Simulation summary

* OH-terminated α-cristobalite SiO₂(101) with 4.9 single Si-OH groups per nm², band of the O-H stretch of weakly hydrogen-bonded OH bonded to Si (the highest in wavenumber of 3 such; one mode per cell) at the reacting site after the step Hf-O-H* + TiCl4 → Hf-O-TiCl3* + HCl (earlier: HfCl4 binds at O-H and loses Cl as HCl, then H2O replaces the grafted group's Cl with OH, releasing HCl (three times)), supercell cross-section 1.6 nm²: r²SCAN+rVV10 (remark: such values missed their lab check in r2SCAN+rVV10; the product may have lower forms; rough for a hydrogen-bonded group) anharmonic frequency (Morse estimate) 3589 cm⁻¹
* amorphous Al₂O₃ with 7.2 OH/nm², band of the O-H stretch of hydrogen-bonded OH bonded to two Al (the higher in wavenumber of 2 such; one mode per cell), supercell cross-section 1.1 nm²: r²SCAN+rVV10 (remark: such values missed their lab check in r2SCAN+rVV10; one small patch, and a learned potential made the glass; rough for a hydrogen-bonded group) anharmonic frequency (Morse estimate) 3360 cm⁻¹